α-cristobalite SiO2(101) with 4.9 F per nm², etch step (*O)3SiF + CF2(g) → (*O)2SiF-CF2-*O (CF2 inserting into the Si-O back bond), 1.63 nm² cell / rev-vdW-DF2//r2SCAN+rVV10 (remark: r2SCAN+rVV10 missed its lab check on barriers) / activation barrier (from the adsorbed state): 0.48 eV / transition-state energy (relative to the separated reactants): 0.29 eV / reverse barrier: 0.94 eV / overall barrier (largest rise from any state to a later one): 0.48 eV
H-terminated Si(110) except at the reaction site, reaction PH3(g) → PH2* + H* (dissociative adsorption) at two bonded surface atoms (bare Si and bare Si), 1.25 nm² surface cell / HSE06-D3(BJ)//r2SCAN+rVV10 (remark: r2SCAN+rVV10 missed its lab check on barriers) / activation barrier (from the adsorbed state): 0.67 eV / transition-state energy (relative to the separated reactants): -0.57 eV / reverse barrier: 1.93 eV